DFT results

Within r2SCAN+rVV10, the reaction O-H* + Ru(EtCp)2 → O-Ru(EtCp)* + EtCpH (Ru(EtCp)2 = bis(ethylcyclopentadienyl)ruthenium) at a full inhibitor layer of methanesulfonic acid (bound by MeSO3H + OH* → CH3SO3* + H2O; 3.4 per nm²) on amorphous SiO$_2$ surface with an OH density of 4.1 nm⁻² (1.45 nm² surface unit cell) (remark: not checked against measurements; a spectator ligand has slipped on or left its metal; one patch of a glass that a learned potential made; the slab has a lower form) is found to have a transition-state energy referenced to the reactants at infinite separation of 2.86 eV, a surface reaction barrier starting from the adsorbed state of 3.64 eV and a ΔE$_r$ for forming the adsorbed products from the non-interacting reactants of 2.81 eV. Within HSE06-D3(BJ)//r2SCAN+rVV10, the reaction H(g) + Br* → HBr(g) (abstraction by a radical) at a surface Si atom on Br-covered Si(111) (1.15 nm² cell) (remark: r2SCAN+rVV10 missed its lab check on barriers; a structure isn't fully relaxed; its electronic state is in doubt) is found to have a barrier height referenced to the adsorbed state of 0.00 eV, an apparent barrier referenced to separated reactants of -0.32 eV and a reverse activation barrier measured from the adsorbed final state of 0.37 eV. ullmannite nickel antimony sulfide (r²SCAN geometry) was studied in PBEsol + Boltzmann transport with a constant mean free path (remark: the same calculation in r2SCAN missed its lab check; the mean Hall coefficient's sign depends on the scattering that is assumed; may not be converged), where its initial slope dρ_H/dB of the ordinary Hall resistivity at 295 K (negative if electron-like) equals 4.78 ×10⁻¹⁰ m³/C. gaseous SiCl2(NCMe) (name: (acetonitrile)dichlorosilicon) was studied in PBE0-D3(BJ)//ωB97X-D3(BJ) (remark: not checked against measurements), where its IE_v equals 8.14 eV, its adiabatic ionisation energy equals 7.23 eV, its adiabatic electron affinity EA_ad (anion fragments into a weakly bound complex) equals 1.33 eV and its VDE of the anion (dissociated into weakly bound fragments) equals 2.05 eV. The reaction Mo(cht)(CO)3 → Mo(cht)(CO)2* + CO (Mo(cht)(CO)3 = tricarbonyl(cycloheptatriene)molybdenum) at a full inhibitor layer of (dimethylamino)trimethylsilane (bound by SiMe3(NMe2) + H* → SiC3H9* + C2H7N; 2.7 per nm²), less one molecule per cell, on amorphous Al2O3 with 7.2 OH per nm² (1.11 nm² cell, gas at 10 Pa) was studied in transition-state theory on optB88-vdW//r2SCAN+rVV10 (remark: not checked against measurements; an unconfirmed saddle; one patch of a glass that a learned potential made; the slab has a lower form; with estimated vibrations), where its k$_B$ T² d ln k/dT for the reaction from the adsorbed state at 250 °C equals 1.62 eV, its log10 of the surface reaction rate constant relative to the adsorbed state, k in s⁻¹, T = 250 °C equals -2.5, its decadic logarithm of the reverse reaction rate constant, k in s⁻¹, at 250 °C equals 3.5 and its log10 of the reactive uptake coefficient at 250 °C equals -11.3. The $\mathrm{Mo_{Au}}$ defect in gold was studied in RPBE, where its local moment of the impurity atom equals 2.2 Bohr magnetons and its defect-induced magnetic moment change ΔM equals 3.1 Bohr magnetons. Within r2SCAN+rVV10, the reaction In(acac)2* + F* + Hacac(g) → In(acac)3* + HF(g) at a top In atom (originally bonded to 3 O and 3 F) on fluorinated bixbyite In$_2$O$_3$(111) with 3.4 F/nm² (surface unit cell of 1.78 nm²) (remark: not checked against measurements; a state may be metastable) is found to have a reaction energy of ligand uptake of 0.58 eV. The reaction Si-O + HF → Si-F + H-O of one molecule with one Si-O bond in amorphous SiO$_2$ with one OH group per six Si atoms (Si$_{36}$O$_{75}$H$_6$ model) (single typical site: bond length 1.62 Å, Si under attack with 4 O neighbors, departing O with 2 Si neighbors and a bond angle of 131°) was studied in r2SCAN on r2SCAN+rVV10 geometries (remark: the same calculation in r2SCAN+rVV10 missed its lab check on reaction energies; the glass is a bond-switching model; the attacked bond doesn't fully break), where its reaction energy relative to the gas-phase molecule and the pristine glass (negative = exothermic) equals 0.30 eV. indiffusion of atomic fluorine at the aluminum/scandium-terminated Al$_3$Sc(111) surface (fluorine at 1.1 atoms per nm², moving from its lowest energy minimum at depths up to 2.15 Å to its lowest at depths of 2.15 to 4.3 Å) was studied in BEEF-vdW + harmonic transition-state theory on rescaled rev-vdW-DF2 geometries and vibrations (remark: not checked against measurements), where its decimal logarithm of the rate constant k in reciprocal seconds at 200 °C equals 7.8, its decimal logarithm of the rate constant k in reciprocal seconds at 300 °C equals 8.6 and its decimal logarithm of the rate constant k in reciprocal seconds at 400 °C equals 9.2. A metal with a share of the trapped electrons at interstitial H (charge -1; with two electrons trapped on metals) in amorphous ternary oxide containing indium and gallium in a mole ratio of 1 to 5 was studied in r2SCAN ΔSCF (remark: not checked against measurements; a learned potential made the glass; without the cell's charged background, about 0.2 eV higher per unit of positive charge; some sites include a lasting rearrangement of the glass; most sites are probably less stable than at charge +1), where its Ga 2p core-level shift (CLS) averaged over 5 Ga sites and referenced to the mean Ga binding energy in the defect-free film equals -0.54 eV, its Ga 2p BE shift vs. the defect-free film's Ga mean (lowest of 5 Ga sites) equals -0.67 eV, its XPS binding-energy shift of Ga 2p from the gallium average in the defect-free film (highest value among 5 sites where the probed atom is Ga) equals -0.30 eV, its In 3d core-level shift (CLS) averaged over 8 In sites and referenced to the mean In binding energy in the defect-free film equals -0.41 eV, its In 3d BE shift vs. the defect-free film's In mean (lowest of 8 In sites) equals -0.63 eV and its XPS binding-energy shift of In 3d from the indium average in the defect-free film (highest value among 8 sites where the probed atom is In) equals -0.20 eV. gaseous MnO (name: manganese monoxide) was studied in PBE0-D3(BJ)//ωB97X-D3(BJ) (remark: not checked against measurements), where its adiabatic ionisation energy equals 8.63 eV, its electron affinity at the fixed neutral geometry equals 1.14 eV, its AEA equals 1.17 eV and its vertical detachment energy (VDE) of the anion equals 1.19 eV. Tetrakis(tert-butoxo)hafnium adsorbed on a full inhibitor layer of acetylacetone (enol) (bound by Hacac → C5H7O2* + ½ H2; 2.7 per nm²), less one molecule per cell, on pristine Cu(111) (1.48 nm² slab cell, gas phase at 10 Pa) was studied in transition-state theory on optB88-vdW//r2SCAN+rVV10 (remark: not checked against measurements; the inhibitors move aside, over an unknown barrier; with estimated vibrations), where its base-10 logarithm of the equilibrium fractional coverage of the intact adsorbate at 250 °C, without reactions equals -4.9.